Computed values

Formula  Symmetry  Method  Remark  Result
monoclinic thallium cerium bismuth selenide Tl2CeBiSe4  P2/m  r²SCAN+rVV10  -  ΔE_hull 4 meV/atom; cohesive energy of the solid 3.84 eV per atom; mass per unit volume 7.36 g/cm³
orthorhombic lithium scandium titanium oxide Li2ScTiO4  Imm2  r²SCAN+U  -  shortest Ti–O distance 2.03 Å; shortest Li–O distance 2.04 Å; shortest Sc–O distance 2.05 Å
tetragonal LaMnPN  P4/nmm  r²SCAN  -  theoretical bandgap energy 0.00 eV
Tl2VI2Br4  Immm  r²SCAN+U+rVV10  -  mean atomic volume 32.1 Å3/atom
hexagonal iron cobalt silicide FeCoSi  P-62m  r²SCAN  metallic, and in good metals electrons carry most of the heat  K/G 2.01; longitudinal wave velocity 6.98 km/s; transverse elastic wave velocity vt 3.82 km/s; average sound speed v_avg 4.26 km/s; Debye temperature 564 K; minimum lattice thermal conductivity 1.6 W/(m K)
orthorhombic AuGeSi  Amm2  r²SCAN  -  400–700 nm absorption cross section per volume of a sphere in water in the small-particle limit 8.0 μm²/μm³; 700–1350 nm absorption cross section per volume of a sphere in water in the small-particle limit 4.6 μm²/μm³
monoclinic barium scandium phosphide Ba3ScP3  P21/c  r²SCAN+rVV10  -  Ba 5p PDOS per atom integrated over occupied states 6.0; centroid of the occupied Ba 5p PDOS (E_VBM = 0) -12.81 eV; Sc 3d PDOS per atom integrated over occupied states 1.8; P 3p PDOS per atom integrated over occupied states 4.7; centroid of the occupied P 3p PDOS (E_VBM = 0) -0.90 eV
tetragonal palladium tin arsenide Pd12Sn3As  P4/mmm  r²SCAN  -  imaginary part of the interband dielectric function at 3 eV 12; imaginary part of the interband dielectric function at 5 eV 5.9
monoclinic rhodium vanadium oxide RhV3O9  C2/c  r²SCAN  -  mean Bader effective charge QB of Rh 1.65 e; mean Bader effective charge QB of V 2.29 e; mean Bader effective charge QB of O -0.95 e
trigonal cesium potassium palladium chloride CsKPdCl6  P312  r²SCAN+rVV10  -  hole effective mass mh* in the (001) plane 23 mₑ; hole mass parallel to the c-axis 12 mₑ
monoclinic gallium vanadium molybdenum oxide Ga2VMoO6  C2/c  r²SCAN+U  -  formation energy from the elements -2.12 eV per atom
monoclinic intermetallic BaRhPtBi2  P21/m  r²SCAN+rVV10  -  theoretical SOC-corrected band gap 0.00 eV
trigonal RbGaPH  P3m1  r²SCAN shifted to the HSE06 gap  -  n∞ 2.41; high-frequency dielectric constant ε∞ 5.82; optical constant n at 589 nm 2.63; static electronic birefringence 0.323; double refraction for 589 nm light 0.445; direct absorption edge (α = 1 μm⁻¹) 2.60 eV
Nd2Re3B6  C2/c  r²SCAN  -  real permittivity ε′ at 633 nm 8.7; ε2 at 633 nm 21
Y12Si5S28  P1  r²SCAN  -  hole mass 2° off the a-axis 1.6 mₑ; hole effective mass mh* at 4° to the [01−1] axis 41 mₑ
hexagonal EuI2F  P63/mmc  r²SCAN+rVV10  -  Eu spin moment magnitude (with SOC) 6.27 Bohr magnetons; I spin moment magnitude (with SOC) 0.09 Bohr magnetons; net spin moment with SOC 6.27 μB per formula unit
orthorhombic intermetallic Y3Pd5Al  Imma  r²SCAN  -  width of the hyperbolic frequency range 0.00 eV; mean interband ε″ (800–2500 nm) 36
MnInF4  P-1  r²SCAN+U shifted to the HSE06 gap  -  n∞ 1.79; high-frequency dielectric constant ε∞ 3.21; optical constant n at 589 nm 1.87; static electronic birefringence 0.231; double refraction for 589 nm light 0.336; V-number 12
tetragonal intermetallic Ba2SrAg2  P4/mbm  r²SCAN  -  lightness (L*) 78; a* (CIELAB colour) 8; CIELAB b* 6; chroma C* 10
monoclinic scandium hafnium niobium nitride Sc2HfNbN4  P2/m  r²SCAN  -  bare plasma frequency ωpl 5.64 eV; root mean square (RMS) electron velocity on the Fermi surface 6.69 ×10⁵ m/s; ρ0λ product 11.0 ×10⁻¹⁶ Ω m²; minimum plasma energy ħω_p 4.94 eV; maximum plasma frequency 6.22 eV; resistivity × MFP along the best axis 9.54 ×10⁻¹⁶ Ω m²
La4GaC  Cmc21  r²SCAN  -  formation energy from the elements -0.29 eV per atom
orthorhombic gallium vanadium oxide GaVO4  Pnc2  r²SCAN  -  ∂Eg/∂p 1.8 meV/GPa; theoretical volume deformation potential of the band gap aV -0.35 eV; theoretical direct band gap deformation potential ∂Eg,dir/∂ln V -0.63 eV; bulk modulus 198 GPa
RhZn2  Fddd  r²SCAN  -  400–700 nm absorption cross section per volume of a sphere in water in the small-particle limit 18 μm²/μm³; 700–1350 nm absorption cross section per volume of a sphere in water in the small-particle limit 6.0 μm²/μm³
Ce2Sn5  Cmmm  r²SCAN  -  Sn 5p PDOS per atom integrated over occupied states 2.4; centre of gravity of the occupied Sn 5p states with respect to the Fermi energy -2.59 eV